First-principles data

Compound; Space group; System; Method; ⟨d_NN⟩ [angstrom]; Film thickness measured between the outermost atomic centers [angstrom]; Shortest nearest-neighbor distance [angstrom]
(10-10)-oriented Ti₂NbAl₃ surface; P-3m1; 3.9 Å film; DFT-PBEsol; 2.672; 2.737; 2.644